We ran WC on AlAuPtY₃Mg₃ in P6̄ (remark: doubtful) and found that its density of states within about 0.2 eV of the Fermi energy is 0.821 states/eV per atom.
We ran r2SCAN meta-GGA on TcCsF₆ in R3̄m (+1.5% biaxial strain parallel to (0001)) (remark: doubtful: the average over energy may be far from the value at the Fermi level itself, and can even change the other way) and found that its density of states within about 0.2 eV of the Fermi energy is 1.959 states/eV per atom.
We ran rVV10 on CdAsI in P21/m and found that its density of states within about 0.2 eV of the Fermi energy is 0.191 states/eV per atom, its polycrystalline shear modulus in the Voigt-Reuss-Hill approximation is 6.29 GPa, its VRH Young's modulus is 17.32 GPa and its polycrystalline Poisson's ratio ν (Hill average) is 0.376.
When Ni₄PtFe in Cmmm (+3% biaxial strain parallel to (100)) is calculated with DFT (PBEsol), the density of states within about 0.2 eV of the Fermi energy is 1.066 states/eV per atom, the degree of spin polarisation around EF is -64.92 %, the maximum spin magnetic moment on a single atom is 2.906 Bohr magnetons, the E_strain is 15.81 meV/atom and the mean in-plane stress (negative in compression) is 6.880 GPa.
We ran DFT (PBEsol) on SnFeTh₂N₂As₂ in P4̄m2 and found that its density of states within about 0.2 eV of the Fermi energy is 0.315 states/eV per atom, its degree of spin polarisation around EF is -65.58 % and its maximum spin magnetic moment on a single atom is 2.327 Bohr magnetons.
We ran HSE06 hybrid DFT on AgNiCo₂ in P2₁/m (remark: doubtful: the cell isn't fully relaxed) and found that its density of states within about 0.2 eV of the Fermi energy is 0.316 states/eV per atom, its degree of spin polarisation around EF is -25.92 % and its maximum spin magnetic moment on a single atom is 2.087 Bohr magnetons.
When Al₂MoTi₃ in P3̄m1 is calculated with WC, the density of states within about 0.2 eV of the Fermi energy is 0.461 states/eV per atom.
We ran MGGAC on W₃Ta₂N₅ in Amm2 and found that its density of states within about 0.2 eV of the Fermi energy is 0.376 states/eV per atom.
When WMo2Te6 in C2/m (+1.2% biaxial strain in the (001) plane) is calculated with rVV10 (remark: doubtful: the average over energy may be far from the value at the Fermi level itself, and can even change the other way), the density of states within about 0.2 eV of the Fermi energy is 0.598 states/eV per atom.
When TiRh₂Ge in Fm3̄m is calculated with rSCAN, the density of states within about 0.2 eV of the Fermi energy is 1.236 states/eV per atom and the Fermi velocity averaged over the Fermi surface is 1.796 10⁵ m/s.
We ran OFR2 on Al₅Cu₃Ru in I4̄m2 ([100] axis strained uniaxially by -2.4%) and found that its density of states within about 0.2 eV of the Fermi energy is 0.467 states/eV per atom.
When CoIr₂Zr in P4/mmm is calculated with DFT (PBEsol) (remark: doubtful: the average over energy may be far from the value at the Fermi level itself, and can even change the other way), the density of states within about 0.2 eV of the Fermi energy is 0.909 states/eV per atom.
When Rh5Pt4 in I4/mmm (+1.5% uniaxial strain along [110]) is calculated with DFT (PBEsol), the density of states within about 0.2 eV of the Fermi energy is 1.720 states/eV per atom, the E_strain is 2.692 meV/atom and the axial stress under uniaxial loading (tensile positive) is 4.115 GPa.
We ran DFT (PBEsol) on In₂Ni₄Au₃ in C2/m (+2% biaxial strain parallel to (001)) and found that its density of states within about 0.2 eV of the Fermi energy is 0.611 states/eV per atom, its E_strain is 8.877 meV/atom and its mean in-plane stress (negative in compression) is 4.588 GPa.
We ran r2SCAN+rVV10 on Ag₅ZrMg₄ in P4/mmm (+1% biaxial strain parallel to (110)) and found that its density of states within about 0.2 eV of the Fermi energy is 0.461 states/eV per atom.
We ran LAK on Ti₄SiC₅ in R3m and found that its density of states within about 0.2 eV of the Fermi energy is 0.577 states/eV per atom.
When gray As in R-3m is calculated with LDA+SOC, the density of states within about 0.2 eV of the Fermi energy is 0.111 states/eV per atom.
When In₂V₃TiC₂ in P3m1 is calculated with MVS, the density of states within about 0.2 eV of the Fermi energy is 0.581 states/eV per atom.
We ran WC on Nb3Au2 in I4/mmm (+3% uniaxial strain along [001]) and found that its density of states within about 0.2 eV of the Fermi energy is 0.731 states/eV per atom.
When Pt₄LaSi in Cmmm is calculated with v2-sregTM, the density of states within about 0.2 eV of the Fermi energy is 0.440 states/eV per atom.
We ran HSE06 hybrid DFT on SnCoAu₂ in F4̄3m and found that its density of states within about 0.2 eV of the Fermi energy is 0.202 states/eV per atom, its degree of spin polarisation around EF is -11.76 % and its maximum spin magnetic moment on a single atom is 1.974 Bohr magnetons.
When CoAu₇ in Fm3̄m (constrained to the Ir₇Co lattice) is calculated with LDA (VWN), the density of states within about 0.2 eV of the Fermi energy is 0.789 states/eV per atom, the degree of spin polarisation around EF is -59.13 % and the maximum spin magnetic moment on a single atom is 1.094 Bohr magnetons.
When Zn₅Cu₄ in I4/mmm (+2% biaxial strain parallel to (001)) is calculated with DFT (PBEsol), the density of states within about 0.2 eV of the Fermi energy is 0.226 states/eV per atom and the mean in-plane stress (negative in compression) is 1.261 GPa.
When B2 CoGa in Pm-3m (-1.5% biaxial strain in the (111) plane) is calculated with WC, the density of states within about 0.2 eV of the Fermi energy is 0.690 states/eV per atom and the Fermi velocity averaged over the Fermi surface is 2.667 10⁵ m/s.